First-principles data

Q: What does LDA give for MgAlInS4 (space group No. 74)?
A: The mh* (harmonic average over directions) is 0.806 mₑ.

Task: estimate the PBE+D3(BJ) result for a freestanding sheet of ordered MoS1.5Te0.5 (space group No. 8) (2-layer).
Answer: mh* (harmonic average over directions) 1.948 mₑ

Task: estimate the rev-vdW-DF2 result for ordered Cd0.5Zn0.5AsS3 (space group No. 5) (remark: doubtful).
Answer: mh* (harmonic average over directions) 1.286 mₑ

Q: What does PBE+D3(BJ) give for a freestanding sheet of InS (space group No. 12) (1L nanosheet)?
A: The mh* (harmonic average over directions) is 0.585 mₑ.

Q: What does PBEsol give for ordered Ba2GeSe2Te0.5S1.5 (space group No. 6) (remark: doubtful)?
A: The mh* (harmonic average over directions) is 0.384 mₑ.

Task: estimate the rev-vdW-DF2 result for SnZnSe2 (space group R3m).
Answer: mh* (harmonic average over directions) 0.246 mₑ

Task: estimate the PBEsol result for ordered Mg0.2Zn0.8O (space group No. 8).
Answer: mh* (harmonic average over directions) 0.564 mₑ

Task: estimate the PBEsol result for ordered Sn0.5Si0.25Ge0.25S2 (space group No. 5).
Answer: mh* (harmonic average over directions) 0.808 mₑ and excess enthalpy over a mechanical mixture of C2 SiGe3S8 and C2 Sn3SiS8 -7.205 meV per atom

Task: estimate the PBEsol result for KNaTeO3 (space group No. 143).
Answer: mh* (harmonic average over directions) 1.827 mₑ and ω_max(Γ) of the simulation cell 738.6 cm-1

Task: estimate the PBE result for InGaAlAs3 (space group No. 156) (remark: doubtful: the gap is so narrow that the bands may be inverted).
Answer: mh* (harmonic average over directions) 0.070 mₑ

Q: What does PBE give for Ag3CuI4 (space group P-43m)?
A: The mh* (harmonic average over directions) is 0.474 mₑ, the Voigt–Reuss–Hill shear modulus is 7.75 GPa, the Young's modulus (Voigt–Reuss–Hill average) is 21.33 GPa, the C11 is 34.66 GPa, the C12 is 25.77 GPa and the C44 is 11.24 GPa.

Q: What does r2SCAN give for Ta2Fe2BiSb (space group No. 115)?
A: The mh* (harmonic average over directions) is 0.911 mₑ and the excess enthalpy over a mechanical mixture of F-43m TaFeSb and F-43m TaFeBi is 5.334 meV per atom.

Task: estimate the r2SCAN+D3(BJ) result for a freestanding sheet of 2H beta-GaSe (1L nanosheet).
Answer: mh* (harmonic average over directions) 2.925 mₑ

Q: What does r2SCAN give for Lu4SO5 (space group C2) (remark: doubtful)?
A: The mh* (harmonic average over directions) is 1.511 mₑ.

Task: estimate the PBE+D3(BJ) result for MgCdCl4 (space group C2/m).
Answer: mh* (harmonic average over directions) 1.459 mₑ

Q: What does PW91 give for Mg6As3P (space group R-3m)?
A: The mh* (harmonic average over directions) is 0.492 mₑ.

Q: What does WC give for ordered CuIn0.5Al0.5O2 (space group No. 12) (remark: doubtful)?
A: The mh* (harmonic average over directions) is 3.402 mₑ.

Q: What does PBE give for SnGeSiN4 (space group P21/m) (remark: doubtful)?
A: The mh* (harmonic average over directions) is 1.697 mₑ.

Task: estimate the PBE+D3(BJ) result for a sheet of In2TeSe (space group R3m) (2 layers).
Answer: mh* (harmonic average over directions) 1.561 mₑ

Q: What does PBE+D3(BJ) give for BiSb3Se4Te2 (space group Pm) (remark: doubtful: the gap is so narrow that the bands may be inverted)?
A: The mh* (harmonic average over directions) is 0.116 mₑ.

Q: What does LDA give for ZrSnSSe3 (space group No. 8) (remark: doubtful: the gap is so narrow that the bands may be inverted)?
A: The mh* (harmonic average over directions) is 0.359 mₑ.

Task: estimate the r2SCAN result for a freestanding sheet of HfSSe (space group No. 156) (3-layer).
Answer: mh* (harmonic average over directions) 0.231 mₑ

Task: estimate the r2SCAN result for Mg2ZrO4 (space group No. 122).
Answer: mh* (harmonic average over directions) 1.687 mₑ

Task: estimate the PBE result for Mg2ZnCd3SSe5 (space group P3m1).
Answer: mh* (harmonic average over directions) 0.342 mₑ and excess enthalpy over a mechanical mixture of P3m1 Mg2Zn4SSe5 and P3m1 Mg2Cd4SSe5 18.91 meV per atom

Q: What does PBE give for Ba2CaZr3O9 (space group No. 38) (remark: doubtful)?
A: The mh* (harmonic average over directions) is 1.354 mₑ.

Q: What does PBE+D3(BJ) give for a sheet of InOBr (space group Pmmn) (1 layer) (remark: doubtful)?
A: The mh* (harmonic average over directions) is 1.321 mₑ.

Q: What does PBE+D3(BJ) give for MoSSe (space group No. 186)?
A: The mh* (harmonic average over directions) is 0.792 mₑ.

Q: What does GLLB-SC give for a freestanding sheet of FeC2N2Te2 (space group No. 12) (1L nanosheet)?
A: The mh* (harmonic average over directions) is 1.026 mₑ.

Q: What does PBEsol give for Ag6LiInS4 (space group No. 23)?
A: The mh* (harmonic average over directions) is 0.871 mₑ.

Q: What does PBEsol give for ordered CsAg2Cl2I0.5Br0.5 (space group No. 6) (remark: doubtful)?
A: The mh* (harmonic average over directions) is 1.987 mₑ.

Task: estimate the PBE result for ordered Cs4.5K1.5InAs3 (space group No. 6) (remark: doubtful).
Answer: mh* (harmonic average over directions) 1.645 mₑ

Task: estimate the LDA result for CsNaK2Cl4 (space group Amm2) (remark: doubtful).
Answer: mh* (harmonic average over directions) 2.834 mₑ